{"formula": "gas-phase reaction AlHMe2 + HF → AlMe2F + H2", "xc": "ωB97M(2)//PBE0-D3(BJ)", "heat of reaction at 298 K (ΔH, negative if exothermic) [kJ/mol]": -181.3}
{"formula": "gas-phase reaction Ti(N(CH3)2)3Cp → Ti(CH3NCH2)(N(CH3)2)Cp + HN(CH3)2", "xc": "ωB97M(2)//PBE0-D3(BJ)", "remark": "not checked against measurements", "ΔH_rxn at 298 K [kJ/mol]": 158.3}